Simulation summary

Compound; Space group; Case; Theory; Remark; Result; experiment
Ta2Mo5Co; Pmmm; -; HISS; -; net magnetic moment μ 0.22 μB per atom; -
BePbPSb; Cc; -; PET-MAD-S 1.6 (machine-learned potential); -; B0 56 GPa; -
Al5Cu2NiCoRu; Amm2; -3.6% uniaxial strain along [001], other dimensions held; PBEsol; -; net magnetic moment μ 0.00 μB per atom; -
Al4CoRh2Ag; R-3m; -; HSE06; doubtful: it includes the strain energy of another functional's geometry; ΔEf -0.70 eV per atom; -
MnFe11Ag4Pd2Ni2; I4mm; -; PET-OMat-S (machine-learned potential); without LO-TO splitting; ω_max(Γ) 288 cm⁻¹; -
ordered GaSb0.25As0.75; P63mc; -; evGW@r²SCAN; -; calculated bandgap 1.05 eV; GaSb0.25As0.75 (alloy, F-43m): band gap 1.08 eV (film, 300 K, photoemission)
Be2Zn2STe3; Pmm2; at 2 GPa; PBEsol+U; -; "direction-averaged hole mass mh (harmonic mean) 0.297 m_0; median photon energy of the optical transitions 5.141 eV"; -
GaAu4Ca5; P4/mmm; on the lattice of Ca5Au4Mg; LDA (VWN); doubtful; mean density of states in a window of roughly ±0.2 eV centred on EF 0.736 states/eV per atom; -
LiNi2Mn; Fm-3m; -; r2SCAN; -; mean atomic volume 11.5 Å³/atom; -
HgSn2SeTe2; I4/mmm; -; SevenNet-l3i5 (machine-learned potential); -; "elastic constant C44 2.05 GPa; Hill-averaged Poisson ratio 0.293"; -
In2Al5GaTe4S4; Cm; -; PET-OMAD-S+D3(BJ) (machine-learned potential); -; mean atomic volume 24.8 Å³/atom; -
Ba2Mg2Sb3; C2/m; +1% uniaxial strain along [001], other dimensions held; PET-OMat-S (machine-learned potential); -; "E_strain 0.670 meV per atom; uniaxial stress σ (positive in tension) 0.615 GPa"; -
ZrAg2SSe2; Cmc21; -; PET-OMAD-S (machine-learned potential); without LO-TO splitting; ω_max(Γ) 366 cm⁻¹; -
Al6Co5Pt; Cmmm; -; r2SCAN; doubtful; mean atomic volume 11.9 Å³/atom; -
Al7Cu4Co; Cmm2; -; PBEsol; -; mean atomic volume 13.8 Å³/atom; -
Sn3GaMg4Ba2; P-4m2; -; optB88-vdW; doubtful: it includes the strain energy of another functional's geometry; ΔEf -0.55 eV per atom; -
BaCaZnBi2; Cmc21; -; PBEsol; -; ΔEf -0.74 eV per atom; -
Sn3Pt12Cr; P4/mmm; -; r2SCAN; doubtful: it includes the strain energy of another functional's geometry; ΔEf -0.35 eV per atom; -
IrAlO4; I41md; at 2.5 GPa; PBEsol; -; mean atomic volume 9.7 Å³/atom; -
CuPN2; I-42d; -2.4% uniaxial strain along [001]; r2SCAN; -; mean atomic volume 9.5 Å³/atom; -
IrCu2Mn3Si6; C2/m; -; PBEsol; -; "mean density of states in a window of roughly ±0.4 eV centred on EF 0.533 states/eV per atom; GH 63.70 GPa; E_Hill 173.8 GPa; Hill-averaged Poisson ratio 0.364; polycrystalline longitudinal sound velocity 6.161 km/s; polycrystalline transverse sound velocity 2.845 km/s"; -
Al2B3As3Sb2; Imm2; +3% uniaxial strain along [010], other dimensions held; r2SCAN; -; "mean density of states in a window of roughly ±0.2 eV centred on EF 0.079 states/eV per atom; E_strain 9.260 meV per atom; uniaxial stress σ (positive in tension) 4.829 GPa"; -
In2FeYb; Cmcm; -; r2SCAN; doubtful; ΔEf -0.19 eV per atom; -
RbKCu4Cl4I2; Pm; +1.5% biaxial strain in the (100) plane; r2SCAN; -; average electron effective mass 0.40 m_0; -